First-principles data

| compound | system | method | remark | shift of the vacuum level by the adsorbate (relative to the adsorbate-free surface) [eV] |
|---|---|---|---|---|
| hydroxylated α-Al2O3(0001), with 15.3 bridging OH per nm² | adsorbed product of the step O-H* + O-GaMe2* → (O)2GaMe* + CH4 (earlier: GaMe3 binds at O-H and loses Me as CH4), coverage 0.73 per nm² | r2SCAN on r2SCAN+rVV10 geometries | the product may have lower forms | 0.21 |
| hydroxylated anatase TiO2(001) at a terminal OH coverage of 4.7 nm⁻² | adsorbed product of the step O-H* + Ti(OMe)4 → O-Ti(OMe)3* + MeOH, coverage 0.78 per nm² | r2SCAN on r2SCAN+rVV10 geometries | the real surface's full reconstruction is left out; the product may have lower forms | -1.07 |
| buckled-dimer Si0.5Ge0.5(100)p(2×2) surface without adsorbates | intact adsorbed SiMe3(NHSiMe3), coverage 0.82 per nm² | r2SCAN on r2SCAN+rVV10 geometries | one random arrangement of the alloy | -1.39 |
| wurtzite ZnO(10-10) bearing 11.9 F per nm² after fluorination | intact adsorbed aniline, coverage 0.75 per nm² | r2SCAN on r2SCAN+rVV10 geometries | the surface is metastable, as it has a lower form; a bond of the surface opens | -1.28 |
| F-covered AlN(0001) (3 F per 4 topmost Al) | intact adsorbed pyridine, coverage 1.00 per nm² | r2SCAN on r2SCAN+rVV10 geometries | the slab has an unscreened polarization field; a bond of the surface opens | -0.36 |
| hydroxylated bixbyite In2O3(111) substrate with 3.4 × 10¹⁴ bridging OH groups/cm² | adsorbed product of the step O-H* + WF6 → O-WF5* + HF, coverage 0.56 per nm² | r2SCAN on r2SCAN+rVV10 geometries | the product may have lower forms | 0.72 |
| amorphous HfO2 with 6.7 OH per nm² | adsorbed product of the step O-H* + AlMe2(OiPr) → O-AlMe(OiPr)* + CH4, coverage 0.84 per nm² | r2SCAN on r2SCAN+rVV10 geometries | one small patch, and a learned potential made the glass; the product may have lower forms | 0.09 |
| bare Ge(100), with buckled dimers (p(2×2)) | intact adsorbed trisilylamine, coverage 0.78 per nm² | r2SCAN on r2SCAN+rVV10 geometries | at best metastable, as a reacted form is lower | -0.65 |
| α-cristobalite SiO2(101) with 4.9 single silanols per nm² | adsorbed product of the step O-AlEt2* → O-Al(CH2CH2)* + C2H6 (earlier: AlEt3 monomer binds at O-H and loses Et as C2H6), coverage 0.61 per nm² | r2SCAN on r2SCAN+rVV10 geometries | the product may have lower forms | 0.20 |
| surface-hydroxylated m-ZrO2(-111) (4.5 OH_br/nm²) | intact adsorbed GaMe3, coverage 0.75 per nm² | r2SCAN on r2SCAN+rVV10 geometries | a bond of the surface opens | 0.47 |
| bare (010)-oriented β-Ga2O3 surface | intact adsorbed SiMe3Cl, coverage 0.73 per nm² | r2SCAN on r2SCAN+rVV10 geometries | the surface is metastable, as it has a lower form; at best metastable, as a reacted form is lower | -1.16 |
| (0001) face of hexagonal-phase La2O3 after hydroxylation, with OH at an areal density of 10.0 nm⁻² | intact adsorbed HfCl4, coverage 0.83 per nm² | r2SCAN on r2SCAN+rVV10 geometries | one of several forms of this termination; the surface is metastable, as it has a lower form; a bond of the surface opens | 2.07 |
| hydroxylated SnO2(110) surface of rutile carrying 4.7 terminal plus 4.7 bridging OH per nm² | adsorbed product of the step O-InMe2* + H2O → O-InMe(OH)* + CH4 (earlier: InMe3 binds at O-H and loses Me as CH4), coverage 0.78 per nm² | r2SCAN on r2SCAN+rVV10 geometries | the product may have lower forms | -0.66 |
| bare Cu2O(111) | intact adsorbed EtOH, coverage 0.81 per nm² | r2SCAN on r2SCAN+rVV10 geometries | another termination may be more stable; the surface is metastable, as it has a lower form; includes a rearrangement of the slab | -0.81 |
| clean (110)-oriented GaAs surface | adsorbed product of the step Si2Cl6 → SiCl3* + SiCl3* (SiCl3 = trichlorosilyl), coverage 0.74 per nm² | r2SCAN on r2SCAN+rVV10 geometries | the product may have lower forms | 0.18 |
| clean (110)-oriented InP surface | intact adsorbed H2O2, coverage 0.68 per nm² | r2SCAN on r2SCAN+rVV10 geometries | at best metastable, as a reacted form is lower | 0.15 |